First-principles data

Task: estimate the DFT-PBEsol result for ordered CuIn0.5Al0.5O2 [P2/m] (remark: without LO-TO splitting).
Answer: highest phonon wavenumber at q = 0 (without LO–TO splitting) 702 cm-1

Task: estimate the EAM (force field) result for AuCu3 [I4/mmm] ([001] axis strained uniaxially by +4.5%).
Answer: strain energy per atom 7.042 meV per atom and uniaxial stress (tension positive) 4.043 GPa